DFT results

| Formula | Space group | Case | Functional | Remark | Result |
|---|---|---|---|---|---|
| amorphous In-Zn oxide (In:Zn = 1:1) | - | O atom (bonded to 2 In and 2 Zn; 3.74 Å from the defect) at interstitial H (charge -1; as a hydroxyl; nearest metals In at 2.6 Å, In at 2.7 Å, In at 2.7 Å, Zn at 2.9 Å and Zn at 3.1 Å) | r²SCAN | not checked against measurements; a learned potential made the glass; metals trap two of the electrons, and in HSE06 such forms are almost never as stable as charge +1; includes a lasting rearrangement of the glass; without the cell's charged background, about 0.2 eV higher per unit of positive charge; with the core hole its sign may differ | initial-state O 1s binding-energy shift (relative to its element's mean in the defect-free film) 0.50 eV; initial-state O 1s binding-energy shift (relative to the same atom without the defect) 0.16 eV |
| monoclinic HfO2 | P21/c | Ca on Hf's site next to Si on Hf's site, charge -2, C1 symmetry | PBEsol at r2SCAN's lattice | the structure may be metastable in r2SCAN | mean distance from Si to 3 O neighbours (for the defect's Si) 1.663 Å |